Calculated properties

| Crystal | Case | Theory | Remark | Result |
|---|---|---|---|---|
| gaseous NiCl2(NHMe2)⁻ | anion of: dichloro(dimethylamine)nickel | ωB97M-V//ωB97X-D3(BJ) | - | spin degeneracy of the electronic ground state 2 |
| gaseous Si(vinyl)⁻ | anion of: vinylsilicon | ωB97M-V//ωB97X-D3(BJ) | - | spin degeneracy of the electronic ground state 3 |
| gaseous [CuEt]2 | - | ωB97M-V//PBE0-D3(BJ) | - | ground-spin-state multiplicity 1 |
| gaseous MoH4⁺ | rearranged, cation of: molybdenum tetrahydride | ωB97M-V//ωB97X-D3(BJ) | - | spin degeneracy of the electronic ground state 4 |
| gaseous TaS2⁻ | anion of: tantalum disulfide | ωB97M-V//ωB97X-D3(BJ) | spin-contaminated | spin degeneracy of the electronic ground state 1 |
| gaseous Ni(tmeda)(SiH3)Cl | tmeda: tetramethylethylenediamine | ωB97M-V//ωB97X-D3(BJ) | - | ground-state spin degeneracy 2S+1 1 |
| gaseous Mo(CO)3(NH3)⁺ | cation of: amminetricarbonylmolybdenum | ωB97M-V//ωB97X-D3(BJ) | - | spin degeneracy of the electronic ground state 2 |
| gaseous Ru(dmpd)2⁻ | rearranged, anion of: bis(2,4-dimethylpentadienyl)ruthenium | ωB97M-V//ωB97X-D3(BJ) | the ion is at best metastable | spin degeneracy of the electronic ground state 2 |
| gaseous MoH2F3⁺ | rearranged, cation of: trifluorodihydridomolybdenum | ωB97M-V//ωB97X-D3(BJ) | - | spin degeneracy of the electronic ground state 3 |
| gaseous RuI2(CO)2⁺ | cation of: dicarbonyldiiodoruthenium | ωB97M-V//ωB97X-D3(BJ) | - | spin degeneracy of the electronic ground state 2 |
| gaseous ZrClI⁺ | cation of: chloroiodozirconium | ωB97M-V//ωB97X-D3(BJ) | - | spin degeneracy of the electronic ground state 2 |
| gaseous NiH(dmap)⁺ | cation of: (1-dimethylamino-2-propoxo)hydridonickel | ωB97M-V//ωB97X-D3(BJ) | - | spin degeneracy of the electronic ground state 2 |
| gaseous Ir(tfac)3 | tfac: trifluoroacetylacetonato | ωB97M-V//PBE0-D3(BJ) | - | ground-spin-state multiplicity 1 |
| gaseous iPrCp⁺ | rearranged, cation of: isopropylcyclopentadienyl radical | ωB97M-V//ωB97X-D3(BJ) | - | spin degeneracy of the electronic ground state 1 |
| gaseous WCl5 | - | ωB97M-V//ωB97X-D3(BJ) | - | ground-state spin degeneracy 2S+1 2 |
| gaseous IrCp(thf)⁻ | in loosely held pieces, anion of: (cyclopentadienyl)(tetrahydrofuran)iridium | ωB97M-V//ωB97X-D3(BJ) | a ground state's spin is unsure | spin degeneracy of the electronic ground state 4 |
| gaseous Cu(NH2)2⁻ | anion of: diamidocopper | ωB97M-V//ωB97X-D3(BJ) | - | spin degeneracy of the electronic ground state 1 |
| gaseous OsBr2⁺ | cation of: osmium dibromide | ωB97M-V//ωB97X-D3(BJ) | - | spin degeneracy of the electronic ground state 6 |
| gaseous Mo(HCOO)(OH)F2 | - | ωB97M-V//ωB97X-D3(BJ) | - | ground-state spin degeneracy 2S+1 3 |
| gaseous RuCp(dmpd) | dmpd: 2,4-dimethylpentadienyl | ωB97M-V//PBE0-D3(BJ) | - | ground-spin-state multiplicity 1 |
| gaseous MoH2Cl3⁺ | rearranged, cation of: trichlorodihydridomolybdenum | ωB97M-V//ωB97X-D3(BJ) | - | spin degeneracy of the electronic ground state 3 |
| gaseous Ge(OMe)3⁺ | cation of: trimethoxogermanium | ωB97M-V//ωB97X-D3(BJ) | - | spin degeneracy of the electronic ground state 1 |
| gaseous PtBr(CO)2⁺ | cation of: bromodicarbonylplatinum | ωB97M-V//ωB97X-D3(BJ) | - | spin degeneracy of the electronic ground state 1 |
| gaseous RhMeF2⁻ | anion of: difluoro(methyl)rhodium | ωB97M-V//ωB97X-D3(BJ) | - | spin degeneracy of the electronic ground state 2 |
| gaseous Pd(OH)2⁺ | cation of: dihydroxopalladium | ωB97M-V//ωB97X-D3(BJ) | - | spin degeneracy of the electronic ground state 4 |
| gaseous FeH(CO)⁺ | cation of: carbonylhydridoiron | ωB97M-V//ωB97X-D3(BJ) | - | spin degeneracy of the electronic ground state 5 |
| gaseous InH | - | ωB97M-V//PBE0-D3(BJ) | - | ground-spin-state multiplicity 1 |
| gaseous Rh(acnac)3 | acnac: 4-methylamino-3-penten-2-onato | ωB97M-V//PBE0-D3(BJ) | - | ground-spin-state multiplicity 1 |
| gaseous Fe(CO)3 | name: tricarbonyliron | ωB97M-V//ωB97X-D3(BJ) | - | spin degeneracy of the electronic ground state 3 |
| gaseous RuOBr4 | name: tetrabromooxoruthenium | ωB97M-V//ωB97X-D3(BJ) | - | spin degeneracy of the electronic ground state 1 |
| gaseous SiF⁻ | anion of: fluorosilylidyne radical | ωB97M-V//ωB97X-D3(BJ) | - | spin degeneracy of the electronic ground state 3 |
| gaseous InMe(NMe2)⁻ | anion of: (dimethylamido)(methyl)indium | ωB97M-V//ωB97X-D3(BJ) | - | spin degeneracy of the electronic ground state 1 |